First-principles data

rock-salt ZnO co-doped with 4.17 at.% Na and 4.17 at.% Al (cation basis) (zero stress, one Zn₄₄Na₂Al₂O₄₈ special quasirandom structure (SQS)) was studied in PBEsol (remark: not checked against measurements), where its lattice constant a equals 4.265 Å.
Within r2SCAN, an O atom (bonded to 3 In and 1 Ga; 3.20 Å from the defect) at an O vacancy holding two H (charge 0; as two H on metals; the missing O was bonded to 1 In and 2 Ga; nearest metals Ga at 2.0 Å, Ga at 2.2 Å, In at 2.7 Å, In at 3.4 Å and In at 3.6 Å) in amorphous multicomponent oxide with In, Ga and Zn cations in a mole ratio of 3:1:1 (remark: not checked against measurements; a learned potential made the glass; with the core hole its sign may differ) is found to have an initial-state O 1s binding-energy shift (relative to its element's mean in the defect-free film) of 0.14 eV and an initial-state O 1s binding-energy shift (relative to the same atom without the defect) of 0.41 eV.
defect complex of C_O and H near the interface of amorphous Al₂O₃ on amorphous In₃GaZn₂O₈ (5.3 Å into the a-In₃GaZn₂O₈ from interface 1) was studied in HSE06 (remark: one site in one model; one charge is only metastable; the glass itself may hold the carrier; the passivant doesn't stay bonded at the defect; includes a wider rearrangement of the stack; an unsure charge correction; its depth differs with its charge; this method missed its lab check), where its transition level above valence band of amorphous In3GaZn2O8 (+7/+5) equals 2.33 eV.
Within RPBE//rev-vdW-DF2, MeCpH adsorbed on Si-terminated ZrSi2(021) (axes c < a < b) (MeCpH: 1-methylcyclopentadiene) (remark: the same calculation in rev-vdW-DF2 missed its lab check) is found to have an adsorption energy (negative if bound) of -0.06 eV and a formation energy (against CH4(g) and H2(g)) of 7.07 eV.
solid La2(OtBu)2(C5H5)4 (P21/c molecular solid, 2 f.u. in each primitive cell, hypothetical packing borrowed from the analogous erbium compound) was studied in rev-vdW-DF2, where its mean La-O bond length equals 2.398 Å, its mean La-C bond length equals 2.846 Å, its mean bridged La-La distance equals 3.777 Å, its shortest intermolecular C-H contact equals 2.67 Å, its shortest intermolecular C-C contact equals 3.30 Å and its shortest intermolecular H-H contact equals 2.25 Å.
the TaC(100)-supported Nb_6 cluster (bare support) (putative global minimum, unreacted with the surface) was studied in RPBE (remark: the same calculation in r2SCAN+rVV10 missed its lab check; the program warned about an electronic state), where its binding energy per atom against isolated adatoms (positive if bound) equals 1.57 eV, its energy to detach one atom as an isolated adatom equals 2.19 eV, its energy per atom relative to the bulk metal equals 0.85 eV, its binding energy per atom against free atoms (positive if bound) equals 5.53 eV, its energy to split into adsorbed clusters of 4 and 2 atoms equals 1.39 eV and its energy to split into adsorbed clusters of 3 and 3 atoms equals 3.06 eV.
A primary knock-on oxygen atom in GaInO₄Zn (layered Ga/Zn-ordered structure (b < a < c), 1 Ga + 3 In bonded neighbours, 182-atom box, T = 0 K, kick tilted about 3° from [100], 62° off the nearest bond direction, miss distance 0.9 Å to the In atom 3.9 Å ahead, single 14.3 eV run) was studied in PBEsol on r2SCAN geometries (remark: not checked against measurements; may be off, as a trajectory didn't conserve energy well; may depend on the k-points and the cell's size), where its potential energy over the perfect crystal's (at the trajectory's highest frame) equals 9.56 eV.
Within r2SCAN, the F-H pair (F_O–Hᵢ) in wurtzite OZn (space group No. 186) (net magnetization 1 μB (q = +1), 0 μB (q = 0)) (remark: one charge is never the lowest (negative U); the pair isn't bound at some charges; one vibration describes it poorly; from an extrapolated curve; such values missed their lab check) is found to have a Huang Rhys factor (charge +1, from the geometry of charge 0) of 26.
the reaction Al(N(CH3)2)3* → Al(N(CH3)2)2* + N(CH3)2* on Al/Ni-terminated NiAl(110) precovered with 21.9 Ni per nm² (1.64 nm² of surface per periodic cell) was studied in r2SCAN+rVV10//rev-vdW-DF2 (remark: the same calculation in rev-vdW-DF2 missed its lab check on clean surfaces' barriers; may include the slab's own magnetism; the program warned about an electronic state), where its activation barrier from the adsorbed reactant equals 0.64 eV, its energy of the transition state relative to the gas-phase reactant equals -3.62 eV and its energy of the transition state less that on the clean surface, both relative to the gas equals -1.61 eV.
The etch step (*O)2SiF2 + HF(g) + H2O(g) → (*O)SiF3 + *OH + H2O(g) (HF breaking the Si-O back bond, with H2O as the proton's relay; once the site has reacted with 1 HF) on amorphous SiO₂ with a surface concentration of 1.4 free –OH sites/nm² (Si center, neighbors before reaction F (1.58 Å), F (1.58 Å), O (1.59 Å) and O (1.61 Å), scission of the 1.61 Å bond, 1.45 nm² cell) was studied in HSE06-D3(BJ)//r2SCAN+rVV10 (remark: r2SCAN+rVV10 missed its lab check on barriers; one patch of a glass that a learned potential made; one site of one small amorphous model; the surface is metastable, as it has a lower form), where its activation barrier (from the adsorbed state) equals 1.17 eV, its transition-state energy (relative to the separated reactants) equals -0.04 eV and its reverse barrier (from the adsorbed products) equals 1.32 eV.
Within rev-vdW-DF2, adsorbed (CH₃)₃CNH₂ on Ir(111) with preadsorbed CO at 7.8 per nm² (1.03 nm² of surface per periodic cell) (remark: the layer rearranges into a higher form than its reference, and a lower one may exist) is found to have a shortest bond from adsorbate N to surface Ir of 2.20 Å, a longest C-C bond length within the adsorbate of 1.54 Å and a C-N bond length within the adsorbate of 1.51 Å.
Within r2SCAN on HSE06 geometries, the B-Sc pair (B_Si–Sc_Si) in 4H-CSi (space group No. 186) (4H polytype, charge -1, spin 1/2, on the hexagonal site of Si and the quasi-cubic site of Si, about Cs symmetry, nucleus: C with 1 B at 1.74 Å and 3 Si at 1.89 Å, 2.71 Å from the atom with the most spin, mean of 2 alike) is found to have a net spin on the atom (in its Voronoi cell) of 0.026 electrons.
Within r2SCAN, an O vacancy holding two H (charge +2) in amorphous multicomponent oxide with In, Ga and Zn cations in a mole ratio of 1:2:1 (remark: not checked against measurements; a learned potential made the glass; with the core hole its sign may differ; some sites include a lasting rearrangement of the glass) is found to have a scatter (1σ) of the initial-state O 1s binding-energy shift (among 8 sites, each averaged over the O other than a hydroxyl's within 4 Å of the defect, relative to the same atoms without it) of 0.09 eV.
Within PBEsol on HSE06 geometries, a regular Si atom (as a self-trapping site) (charge -2; 1.4 Å into the amorphous SiO2 from the interface; nearest its centre are Si at 0.0 Å, O at 1.7 Å and O at 1.7 Å) in a stack of monoclinic HfO₂(001)/amorphous SiO₂ stack (remark: atoms' shifts narrowly missed their lab check; one small model of the interface; atoms move off their sites) is found to have an initial-state Hf 4f binding-energy shift caused by the defect (one atom 3.1 Å from the defect's centre) of -0.70 eV, an initial-state O 1s binding-energy shift caused by the defect (one atom 3.3 Å from the defect's centre) of -0.47 eV, an initial-state O 1s binding-energy shift caused by the defect (one atom 3.4 Å from the defect's centre, the lower in value of 2 sorts there) of -0.56 eV, an initial-state O 1s binding-energy shift caused by the defect (one atom 3.4 Å from the defect's centre, the higher in value of 2 sorts there) of -0.48 eV, an initial-state Hf 4f binding-energy shift caused by the defect (one atom 3.6 Å from the defect's centre) of -0.27 eV and an initial-state Si 2p binding-energy shift caused by the defect (one atom 3.6 Å from the defect's centre) of -0.41 eV.
Within rev-vdW-DF2, an ordered monolayer of the carboxylic acid C3H6O2 (R-COOH → RCOO* + H*, R = ethyl, H* on a surface anion) on clean GaN(10-10) surface (coverage 3.04 molecules nm⁻², 1 per surface cell) is found to have a mean number of bonds to the surface of 2 per molecule and a mean bond length from the molecule's O to the surface's Ga of 1.99 Å.
One He atom in amorphous As₂Se₃ network (at the limiting aperture of a single model cell, centered 2.08 Å from the closest atom of the undeformed glass, with a nearest contact of 2.61 Å from diffusant He to network Se) was studied in r2SCAN on r2SCAN+rVV10 geometries (remark: not checked against measurements; a learned potential made the glass; a lower path may be missing), where its barrier to permeation (highest point of the easiest path through the glass, relative to the free gas) equals 0.56 eV and its barrier to diffusion (highest point of the easiest path through the glass, relative to the lowest site) equals 0.49 eV.
The C-Si pair (C_O–Si_Hf) in monoclinic HfO₂ (space group No. 14) (4-fold Hf-coordinated O site, mean distance 2.20 Å, total magnetic moment 0 μB for q = 0 and 1 μB for q = -1) was studied in r2SCAN (remark: it has rearranged away from the named sites; one charge is never the lowest (negative U); this method missed its lab check), where its transition level above valence band (0/-1) equals 2.44 eV and its transition level below conduction band (0/-1) equals 2.15 eV.
Within harmonic transition-state theory on rev-vdW-DF2, the elementary step Si₂H₆* → SiH₃SiH₂* + H* on the Si termination of Mo₃Si(110) at 5.9 nm⁻² I precoverage (1.35 nm² of surface per periodic cell) (remark: this method missed its lab check on clean surfaces' barriers; it may split as it lands; getting through the layer probably has a higher barrier) is found to have a log10 of the forward rate constant in s⁻¹ (200 °C) of 7.0, a log10 of the forward rate constant in s⁻¹ (300 °C) of 7.6 and a log10 of the forward rate constant in s⁻¹ (400 °C) of 8.0.
A kink in the step along [-111] on the (211) surface of Mo (space group Im-3m) (unreconstructed, from the vicinal (15 7 10) surface with kinks 8.1 Å apart and terraces 11.6 Å wide, mean over the Mo atoms with 12 neighbours within 3.25 Å) was studied in PBEsol, where its outward displacement from the bulk site (normal to the vicinal surface) equals 0.03 Å, its mean change in its bond lengths from the bulk equals -0.9 % and its centre of its occupied d states (relative to the Fermi level) equals -2.59 eV.
gaseous W(CO)4(py) (name: tetracarbonyl(pyridine)tungsten) was studied in G0W0@ωB97X-D3(BJ)//ωB97X-D3(BJ) (remark: not checked against measurements), where its binding energy of occupied level 13 (counted from the highest, with levels of like energy grouped) equals 15.1 eV, its binding energy of occupied level 14 (counted from the highest, with levels of like energy grouped) equals 15.3 eV, its binding energy of occupied level 15 (counted from the highest, with levels of like energy grouped) equals 15.8 eV, its binding energy of occupied level 16 (counted from the highest, with levels of like energy grouped) equals 16.2 eV, its binding energy of occupied level 17 (counted from the highest, with levels of like energy grouped) equals 17.3 eV and its binding energy of occupied level 18 (counted from the highest, with levels of like energy grouped) equals 17.4 eV.
Rh substituting for Si in β-N₄Si₃ (space group No. 176) (charge 0, spin 1/2, about Cs symmetry, nucleus: Si with 4 N at 1.71 to 1.72 Å, 3.11 Å from the atom with the most spin) was studied in DD-PBE0 on HSE06 geometries (remark: the isotropic part lacks core polarization), where its isotropic ²⁹Si hyperfine coupling a equals -10.1 MHz and its axial ²⁹Si hyperfine coupling b (A∥ = a + 2b) equals -1.74 MHz.
Mo₄₈Si₁₂O₄₀ with an amorphous structure (melt-and-quench method) was studied in PBEsol (remark: its elements have begun to separate, so it may depend on the cell's size; a learned potential made the glass), where its density of states at the Fermi level equals 0.39 states/(eV atom).
Within RPBE ΔSCF on r2SCAN+rVV10 geometries, a surface Pt atom (bonded to 9 Pt, and to C of the adsorbate; 0.2 Å above the adsorbate-free surface's top heavy atom; one of 2 alike) beside reacted AlMe3 (split into CH3Al (on Pt) and 2 × CH3 (on Pt)) on Pt(111) (clean surface) (surface coverage 0.94 nm⁻²) (remark: its lab check passed, but had no case like this; other products may be lower) is found to have a core-level Pt 4f7/2 binding energy (from the Fermi level, calibrated to one measured line) of 71.45 eV and a core-level Pt 4f7/2 binding-energy shift (relative to the substrate's own line) of 0.39 eV.
Within PBEsol on HSE06 geometries, the Hf-Mg pair (Hf_Al–Mg_Al) in wurtzite AlN (space group No. 186) (charge +1, spin 1/2, about Cs symmetry, nucleus: Al with 4 N at 1.87 to 1.91 Å, 1.91 Å from the atom with the most spin, mean of 2 alike) (remark: the isotropic part lacks core polarization) is found to have an isotropic ²⁷Al hyperfine coupling a of -15.5 MHz and an axial ²⁷Al hyperfine coupling b (A∥ = a + 2b) of 0.49 MHz.
The Si-C pair (Si_C–Cᵢ) in cubic diamond (C) (charge +1, spin 1/2, about Cs symmetry, nucleus: C with 4 C at 1.51 to 1.55 Å, 2.3 Å from the atom with the most spin, mean of 2 alike) was studied in HSE06, where its isotropic ¹³C hyperfine coupling a equals 31.3 MHz, its axial ¹³C hyperfine coupling b (A∥ = a + 2b) equals 4.52 MHz, its net spin on the atom (in its Voronoi cell) equals 0.034 electrons, its net s spin on the atom (in its PAW sphere) equals 0.005 electrons and its net p spin on the atom (in its PAW sphere) equals 0.021 electrons.
An H atom (neighbours Ga at 1.65 Å (which has 3 O), Zn at 1.84 Å (3 O); nearest O at 2.63 and 2.71 Å) at an O vacancy holding one H (charge -1; as H on metal; the missing O was bonded to 2 Ga and 2 Zn; nearest metals Ga at 1.7 Å, Zn at 2.1 Å, Ga at 2.3 Å, Zn at 2.4 Å and Zn at 2.8 Å) in amorphous gallium zinc oxide with an atomic Ga:Zn ratio of 1:1 was studied in HSE06 on r2SCAN geometries (remark: such values missed their lab check, which had only other elements; a learned potential made the glass; it may ionize in a larger cell; metals trap two of the electrons), where its quadrupole coupling C_Q of ²H equals 0.067 MHz and its field-gradient asymmetry η equals 0.32.
Within r2SCAN with half a core hole, an O atom (neighbours Zn at 1.98 Å (which has 3 O), Zn at 2.09 Å (5 O), In at 2.20 Å (6 O), In at 2.23 Å (5 O); 2.45 Å from the defect) at an O vacancy (charge 0; the missing O was bonded to 3 In and 1 Zn; nearest metals In at 1.7 Å, Zn at 1.8 Å, In at 2.2 Å, In at 3.0 Å and In at 3.3 Å) in amorphous indium zinc oxide with an atomic In:Zn ratio of 2:1 (remark: such values missed their lab check; a learned potential made the glass; it may ionize in a larger cell) is found to have a shift of the onset of the O K-edge absorption (relative to the same atom without the defect) of -0.37 eV and a shift of the centroid of the O K-edge absorption (relative to the same atom without the defect) of -0.62 eV.
GaN (space group P6_3mc) doped with 6.1×10²⁰ cm⁻³ of Sn replacing 1.39% of the N atoms (neutral dopants in a periodic supercell, undoped r2SCAN lattice parameters, without SOC) was studied in TASK on r2SCAN geometries (remark: not checked against measurements; one dopant per cell can't show mixed charge states), where its number of free carriers per dopant in the host's bands equals 0.00.
an adatom of Al on free-standing monolayer GeS (puckered) was studied in dielectric-dependent range-separated hybrid r2SCAN (remark: the defect holds the carrier little better than the perfect sheet does; such values missed their lab check), where its transition level above valence band (+2/+1) equals 0.02 eV, its transition level below conduction band (+2/+1) equals 3.44 eV and its transition level relative to the vacuum level (+2/+1) equals -6.13 eV.
H₂O₂ + F⁻ (aq) oxidation of the Si–C bond of the SiC or SiCO cluster model Si(OH)₂F–CH₂SiH₃ (stepwise oxidation mechanism, with 3 additional explicit waters, etchant as a preformed complex at 1 M) was studied in r2SCAN-D4/SMD//B3LYP-D4 (remark: this method missed its lab check), where its Gibbs energy of the reactant complex relative to the separated reactants (25 °C) equals -1.7 kJ/mol, its Gibbs energy of the first transition state relative to the separated reactants (Si-O forms and H transfer, 25 °C) equals 41.9 kJ/mol, its Gibbs energy of the intermediate relative to the separated reactants (adduct, 25 °C) equals 33.5 kJ/mol, its Gibbs energy of the second transition state relative to the separated reactants (C-O forms, Si-C breaks, O-O breaks and H transfer, 25 °C) equals 81.8 kJ/mol and its Gibbs energy of the product complex relative to the separated reactants (25 °C) equals -302.3 kJ/mol.
aqueous Si–N cleavage of the Si(NH₂)F₂-NHSiH₃ cluster model of SiN_x with water as the reactant and NH₃ as the promoter (3 extra explicit H2O, [etchant] = 1 M, associative pathway) was studied in ωB97M-V/SMD//B3LYP-D4 (remark: this method missed its lab check; ωB97M-V's Si-N barriers are far below those from measured etch rates), where its gas-phase electronic part of the Gibbs energy barrier at 25 °C equals -19.9 kJ/mol, its continuum solvation part of the Gibbs energy barrier at 25 °C equals 3.2 kJ/mol, its zero-point part of the Gibbs energy barrier at 25 °C equals 6.8 kJ/mol, its thermal enthalpy part of the Gibbs energy barrier at 25 °C equals 1.6 kJ/mol and its entropic (-TΔS) part of the Gibbs energy barrier at 25 °C equals 49.6 kJ/mol.
Within harmonic transition-state theory on optB88-vdW//rev-vdW-DF2, the elementary step CH₃CH(CH₃)NCHCHNC(CH₃)CH₃* + * → CH₃C(CH₃)NCHCH* + CH₃CH(CH₃)N* on Al-terminated Ni₂Al₃(10-11) (remark: the same calculation in rev-vdW-DF2 missed its lab check on barriers) is found to have a log10 of the forward rate constant in s⁻¹ (200 °C) of 2.2, a log10 of the forward rate constant in s⁻¹ (300 °C) of 4.1, a log10 of the forward rate constant in s⁻¹ (400 °C) of 5.5 and a log10 of the backward rate constant in s⁻¹ (300 °C, per site at unit coverages) of -1.6.